Computed values

At the r²SCAN+rVV10 level, a free-standing (110) film of 4 cation layers cut from tetragonal (P42/nmc) ZrO2 (indexed on a 3.6 × 3.6 × 5.2 Å cell, with 2 H2O taken up on each face per 26 Å² cell) (remark: not checked against measurements) shows a mean bond length in cation layer 1 (counted from the surface, mean of both faces) of 2.199 Å and a mean bond length in cation layer 2 (counted from the surface, mean of both faces) of 2.141 Å.
At the r²SCAN+rVV10 level, a freestanding (011)-oriented monoclinic Hf0.5Zr0.5O2 (P21/c) thin film with a thickness of 8 cation layers (alternating Hf/Zr layers, NH substituted for O at 1 site(s) per 38 Å² cell on each side) (remark: not checked against measurements; sensitive to the arrangement of H) shows a mean bond length in cation layer 1 (counted from the face with the higher vacuum level) of 2.086 Å, a mean bond length in cation layer 2 (counted from the face with the higher vacuum level) of 2.126 Å, a mean bond length in cation layer 3 (counted from the face with the higher vacuum level) of 2.135 Å, a mean bond length in cation layer 4 (counted from the face with the higher vacuum level) of 2.137 Å, a mean bond length in cation layer 5 (counted from the face with the higher vacuum level) of 2.137 Å and a mean bond length in cation layer 6 (counted from the face with the higher vacuum level) of 2.134 Å.
At the r²SCAN+rVV10 level, a freestanding (101)-oriented tetragonal HfO2 (P42/nmc) thin film with a thickness of 2 cation layers (pristine surface, indexed using lattice parameters 3.6, 3.6 and 5.2 Å) (remark: not checked against measurements) shows a mean bond length in cation layer 1 (counted from the surface, mean of both faces) of 2.164 Å.